First-principles data

[transition-state theory on optB88-vdW//r2SCAN+rVV10] non-crystalline HfO2 with 6.7 surface OH groups per square nanometer, tetrakis(dimethylamido)hafnium adsorbed on a full inhibitor layer of pivalic acid (bound by tBuCOOH + OH* → C5H9O2* + H2O; 3.3 per nm²), less one molecule per cell,, 1.19 nm² cell (remark: not checked against measurements; one patch of a glass that a learned potential made; with estimated vibrations): k_B T² d ln k_des/dT for molecular desorption at 250 °C = 1.24 eV, log10 of the molecular desorption rate constant in s⁻¹ at 150 °C = 4.3, log10 of the molecular desorption rate constant in s⁻¹ at 250 °C = 7.1, log10 of the molecular desorption rate constant in s⁻¹ at 350 °C = 9.0
[ωB97M(2)//PBE0-D3(BJ)] the gas-phase reaction Rh(allyl)3 + NH3 → Rh(allyl)2(NH2) + propene (remark: not checked against measurements; the barrier from the reactants' complex may be much higher): enthalpy of activation at 298 K (one step, relative to separated reactants) = 156.2 kJ/mol
[transition-state theory on r2SCAN+rVV10] (2×1) Si(100) with Cl on every dimer atom, one each, etch step (*Si)GeCl3 + Cl(g) → *Si• + GeCl4(g) (Cl• breaking the last Ge-Si back bond, from the Ge side; once the site has reacted with 2 Cl2; Ge in place of the reacting Si atom), 1.18 nm² cell (remark: this method missed its lab check on barriers; a lower path may exist; includes the strain of a crowded layer; semilocal DFT tends to lower or remove radicals' barriers; without the halogen atom's spin-orbit coupling): common logarithm of the reaction frequency per free site in s⁻¹ at 25 °C, gas supplied at 1 Torr = 3.1, common logarithm of the reaction frequency per free site in s⁻¹ at 250 °C, gas supplied at 1 Torr = 3.6, common logarithm of the reaction frequency per free site in s⁻¹ at 600 °C, gas supplied at 1 Torr = 3.9
[DD-PBE0 + transition-state theory with r2SCAN prefactors] oxygen vacancy, amorphous InGaZnO4, 3 K/ps cooling, 168-atom sample no. 1 (remark: a learned potential made the glass; not checked against measurements; the highest saddle's energy is only estimated): log10 defect diffusivity (cm²/s), 100 °C, E_F at conduction band minimum, trapping at q = 0 = -24.1, log10 defect diffusivity (cm²/s), 200 °C, E_F at conduction band minimum, trapping at q = 0 = -18.7, log10 defect diffusivity (cm²/s), 300 °C, E_F at conduction band minimum, trapping at q = 0 = -15.2, log10 defect diffusivity (cm²/s), 400 °C, E_F at conduction band minimum, trapping at q = 0 = -12.8
[r2SCAN+rVV10] M-phase (P21/c) Hf0.5Zr0.5O2 (011) film with 8 layers of metal ions and vacuum on both sides, Hf and Zr in alternate planes, 2×1 cell, bare (remark: not checked against measurements): ⟨q_Bader⟩ of cations in cation layer 1 (surface layer = 1, average of both faces) = 2.59 e, ⟨q_Bader⟩ of cations in cation layer 2 (surface layer = 1, average of both faces) = 2.65 e, ⟨q_Bader⟩ of cations in cation layer 3 (surface layer = 1, average of both faces) = 2.66 e, ⟨q_Bader⟩ of cations in cation layer 4 (surface layer = 1, average of both faces) = 2.66 e
[optB88-vdW//rev-vdW-DF2] step in which adsorbed CH3CO and adsorbed O react to give adsorbed CH2CO and adsorbed OH on Ru(0001) (remark: not checked against measurements): ΔE_rxn (species adsorbed separately) = 0.60 eV
[HSE] tetragonal germanium dioxide, germanium–oxygen divacancy (Va_Ge–Va_O), charge -1, spin 1/2, about Cs symmetry, nucleus: O with 2 Ge at 1.78 Å, 2.78 Å from the atom with the most spin, mean of 2 alike: ¹⁷O A-tensor eigenvalue of smallest magnitude = -3.49 MHz, intermediate-magnitude principal value of the ¹⁷O hyperfine tensor = -3.59 MHz, ¹⁷O HFC principal value A_ii (greatest in magnitude) = -13.6 MHz, core-polarization contribution to the ¹⁷O isotropic hyperfine coupling constant = 2.50 MHz
[harmonic transition-state theory on optB88-vdW//rev-vdW-DF2] the reaction N(CH3)2* + HCOOH* → HN(CH3)2* + HCOO* on Mo(110) (remark: the same calculation in rev-vdW-DF2 missed its lab check on barriers): 200 °C forward rate constant per site at unit coverages, log10(k/s⁻¹) = 5.5, 300 °C forward rate constant per site at unit coverages, log10(k/s⁻¹) = 6.9, 400 °C forward rate constant per site at unit coverages, log10(k/s⁻¹) = 7.8, common logarithm of the rate constant of the back reaction in s⁻¹ per site, at 300 °C and unit coverages = 3.7
[r²SCAN] amorphous 4:1:1 indium-gallium-zinc oxide, In atom (bonded to 5 O; to 6 O without the defect; 2.39 Å from the defect) at an O vacancy (charge 0; the missing O was bonded to 3 In and 1 Zn; nearest metals In at 1.9 Å, In at 2.0 Å, In at 2.4 Å, Zn at 2.7 Å and Ga at 3.6 Å) (remark: such values missed their lab check, which had only other elements; a learned potential made the glass; it may ionize in a larger cell): nuclear quadrupole interaction constant C_Q(¹¹⁵In) = -356 MHz, quadrupole asymmetry parameter η = 0.16
[r²SCAN] H interstitial in amorphous In-Ga-Zn-O (In:Ga:Zn = 3:2:1), 174-atom sample no. 1 (remark: a learned potential made the glass; not checked against measurements): average site energy over all O sites, referenced to the lowest-energy configuration found, q = +1 = 0.81 eV, root-mean-square deviation of the site energy from its mean over all O sites, q = +1 = 0.41 eV
[rev-vdW-DF2] the reaction SiClI* → SiCl* + I* on Si-terminated tetragonal MoSi2(112) (remark: this method missed its lab check): forward barrier E_a,fwd, referenced to the adsorbed reactant = 0.06 eV
[harmonic transition-state theory on r2SCAN+rVV10//rev-vdW-DF2] decomposition of adsorbed CH2C(CH)CH2 to adsorbed CH2CCH2 and adsorbed CH on Al/Rh-terminated RhAl(110) (remark: the same calculation in rev-vdW-DF2 missed its lab check on barriers; the saddle has no imaginary mode on a rigid slab): log10 of the rate constant of the forward reaction in s⁻¹ at 200 °C = 5.4, log10 of the rate constant of the forward reaction in s⁻¹ at 300 °C = 6.8, log10 of the rate constant of the forward reaction in s⁻¹ at 400 °C = 7.9, common logarithm of the rate constant of the back reaction in s⁻¹ per site, at 300 °C and unit coverages = 9.2
[GGA-PBEsol] O at the asymmetric 52.2° grain boundary (3 -4 0)/(2 -11 10) (Σ75) in fcc Ir, lowest arrangement found, 1.8 solute atoms per nm² (remark: not checked against measurements; the solute changed the boundary's structure): average segregation energy per solute atom, referenced to the solute's most stable site in bulk Ir (negative = bound) = -2.23 eV
[harmonic transition-state theory on RPBE//rev-vdW-DF2] reaction Cu(C2H5)* → Cu* + C2H5* on Al-terminated θ-CuAl2(001) (remark: the surface itself rearranges): common logarithm of the rate constant of the back reaction in s⁻¹ per site, at 300 °C and unit coverages = 8.8
[r2SCAN+rVV10] amorphous Si40O40N18C10H14 cell representing SiOCN with 11 at.% H, reaction Si-N + NH3 → Si-NH2 + H-N of one molecule with one Si-N bond, at one 1.8 Å bond picked for a low transition state, with the attacked Si bonded to 1 O, 2 N and 1 C, and the leaving N to 3 Si at angles of 111° and 131° to the bond (remark: the glass is a bond-switching model; other bonds change too): ZPE correction to the energy of the reactant complex (relative to the isolated molecule and pristine glass) = 0.16 eV
[HSE] gallium arsenide, carbon substituting for gallium, with the pure elements as reservoirs (remark: not checked against measurements): formation energy ΔE_f with the Fermi level at the center of the bandgap = 4.94 eV, stable charge state q at midgap E_F = 1 e, formation energy (charge +1, Fermi level at VBM) = 4.27 eV, formation energy (charge 0, Fermi level at VBM) = 5.32 eV
[spin-polarized r2SCAN+rVV10 on geometries relaxed without spin] a shorted capacitor of wurtzite AlN (0001) between MoO2-ended SrMoO3(001) electrodes, 8 cation planes thick, cubic perovskite SrMoO3 strained to fit the film, single domain (remark: the same calculation in HSE06 missed its lab check; an electrode reconstructed; an interface reacted; sensitive to spin): electron barrier Φ_e at the interface with negative bound polarization charge = 3.69 eV, Φ_n (P pointing toward the interface) = 2.34 eV, depth of the valence-band maximum below the electrode Fermi level (P away from the interface) = 1.20 eV, φ_Bp at the interface where P points from the film into the electrode = 2.55 eV
[HSE06 on r2SCAN geometries] a-InGaO (In:Ga = 1:1), O atom (bonded to 3 In and 1 Ga at 1.87 to 2.41 Å), defect-free, quenched sample 4 (remark: such values missed their lab check; a learned potential made the glass): ¹⁷O NMR quadrupolar coupling parameter C_Q = 3.28 MHz
[RPBE//r2SCAN+rVV10] NH2/NH-bearing a-Si3N4 + 6.9 HF(ads)/nm² in a rearranged geometry, reaction HF(g) → HF(surface, split or whole), 1.16 nm² cell (remark: not checked against measurements; a rebuilt layer, which a real surface needn't reach; its edge-sharing tetrahedra may be unusually reactive; one patch of a glass that a learned potential made): mean differential reaction energy over the range from zero to this coverage = -1.48 eV, interval-averaged reaction energy (coverage from 5.2/nm² to the current coverage) = -0.99 eV
[r2SCAN+rVV10] Mg-doped wurtzite ZnO with Mg on 25% of cation sites, stress-free, one quasi-random Zn36Mg12O48 cell (remark: not checked against measurements): longitudinal wave velocity along the c axis at constant electric displacement = 6.76 km/s
[optB88-vdW//r2SCAN+rVV10] model SiOCH: methylated a-SiO2, 2.8 Si-CH3 nm⁻², 1.4 OH nm⁻², reaction RuCpEt(CO)2 → Ru(C5H5)Et(CO)* + CO (RuCpEt(CO)2 = dicarbonyl(cyclopentadienyl)(ethyl)ruthenium) at a full inhibitor layer of (dimethylamino)trimethylsilane (bound by SiMe3(NMe2) + H* → SiC3H9* + C2H7N; 0.7 per nm²), 1.45 nm² cell (remark: not checked against measurements; an unconfirmed saddle; one patch of a glass that a learned potential made; the slab may have a lower form): transition-state level, with the zero of energy at the separated reactants = 1.46 eV, energy barrier with respect to the adsorbed state = 2.30 eV, transition-state energy difference between the inhibited and uninhibited surfaces (inhibited − uninhibited, each at its best site) = 0.35 eV
[r2SCAN+rVV10] Ca and Ta co-doped wurtzite GaN (25% and 12.5% of cation sites, respectively), stress-free, one quasi-random Ga30Ca12Ta6N48 cell: (Z*_11 + Z*_22)/2 of N, mean, with axis 3 along c = -2.75 e, mean Born effective charge of nitrogen parallel to the c axis = -2.77 e
[r2SCAN + T-matrix] 4H-silicon carbide, fluorine substituting for carbon, 4H polytype, hexagonal (h) C site, charge -1, F relaxed off the site (remark: not checked against measurements; the defect's scattering is probably a little low; a weak resonance can come from the cell's size): resonant frequency of phonon–defect scattering = 4.7 THz
[HSE06 on r2SCAN geometries] amorphous Ga-Zn oxide (Ga:Zn = 1:1), Zn atom (bonded to 3 O and 1 H; to 4 O without the defect; 1.83 Å from the defect) at an O vacancy holding one H (charge +1; as H on metal; the missing O was bonded to 2 Ga and 2 Zn; nearest metals Ga at 1.8 Å, Zn at 2.0 Å, Ga at 2.5 Å, Zn at 2.7 Å and Zn at 2.9 Å) (remark: such values missed their lab check; a learned potential made the glass): ⁶⁷Zn quadrupole coupling constant (C_Q) = 29.3 MHz
[harmonic transition-state theory on r2SCAN+rVV10//rev-vdW-DF2] step in which adsorbed CH2CCH and adsorbed O react to give adsorbed CHCCH and adsorbed OH on W(110) (remark: the same calculation in rev-vdW-DF2 missed its lab check on barriers): 200 °C forward rate constant per site at unit coverages, log10(k/s⁻¹) = -6.2, 300 °C forward rate constant per site at unit coverages, log10(k/s⁻¹) = -2.8, 400 °C forward rate constant per site at unit coverages, log10(k/s⁻¹) = -0.4, common logarithm of the rate constant of the back reaction in s⁻¹ per site, at 300 °C and unit coverages = 5.8
[PBE0-D3(BJ)//ωB97X-D3(BJ)] gas-phase dissociative electron attachment e⁻ + Mo(PhEt)(CO) → Mo(PhEt)⁻ + CO, PhEt: ethylbenzene (remark: not checked against measurements): thermochemical threshold at 0 K = 1.68 eV
[r²SCAN] amorphous 1:4:1 indium-gallium-zinc oxide, Ga atom (neighbours O at 1.84, 1.85 and 1.85 Å; H at 1.54 Å; nearest metal Zn at 2.90 Å; 1.54 Å from the defect) at an O vacancy holding one H (charge -1; as H on metal; the missing O was bonded to 1 In and 2 Ga; nearest metals Ga at 1.5 Å, In at 1.6 Å, Ga at 2.3 Å, Ga at 3.3 Å and Zn at 3.6 Å) (remark: such values missed their lab check; a learned potential made the glass; metals trap two of the electrons, and in HSE06 such forms are almost never as stable as charge +1): ⁷¹Ga quadrupole coupling constant (C_Q) = 23.7 MHz, quadrupole asymmetry parameter η = 0.89
[rev-vdW-DF2] MoOI2 adsorbed on Si-terminated Mo5Si3(110): ΔE_ZPE upon adsorption = 0.04 eV, q_Bader(ads) = -1.29 e, change in work function due to adsorption of one adsorbate per 1.01 nm² = -0.31 eV, highest adsorbate normal-mode frequency (harmonic approximation) = 641 cm⁻¹
[LDA on r2SCAN+rVV10 geometries] substitutional Zr on the Ga site at the 180° domain wall lying in the (21-30) plane of wurtzite GaN, an IDB* with a kink every 2½ cells, whose step moves those kinks, charge +1, one defect per 87 Å² of wall (remark: not checked against measurements; uncorrected for its images' field, which can attract the wall): energy of attraction between the defect and the domain wall (negative if they repel) = 0.169 eV, energy difference between the two domains (absolute value) = 0.000 eV
[RPBE on rescaled r2SCAN geometries] dititanium nitride (No. 136), C bound to the Ti vacancy, C next to 6 Ti and 1 N, including the vacancy's formation, C taken from CH4 with release of H2, removed Ti referred to the pure element (remark: not checked against measurements): energy of solution ΔE_sol (ZPE not included) = 4.33 eV, solution energy E_sol with r²SCAN ZPE = 3.80 eV
[r2SCAN+rVV10//rev-vdW-DF2] CHCC* → CH* + C2* on Al-terminated RuAl(100) (remark: not checked against measurements): ΔE_rxn (species adsorbed separately) = 0.76 eV
[RPBE on rescaled r2SCAN geometries] silver (No. 225), free-standing (111) slab, 3.08 nm thick,, 13 atomic layers, 300 K, current along [1-21] (remark: not checked against measurements): width-normalized ballistic conductance at ΔE_F = -0.2 eV = 32.3 G₀/nm, width-normalized ballistic conductance at ΔE_F = -0.1 eV = 32.5 G₀/nm, width-normalized ballistic conductance at ΔE_F = +0.1 eV = 33.0 G₀/nm, width-normalized ballistic conductance at ΔE_F = +0.2 eV = 33.3 G₀/nm